## monoclinic Sc6SnSb5 in C2/m
r2SCAN+rVV10 results
volume-normalised absorption cross-section of a small spherical particle in water over 400–700 nm: 14 μm²/μm³
volume-normalised absorption cross-section of a small spherical particle in water over 700–1350 nm: 6.7 μm²/μm³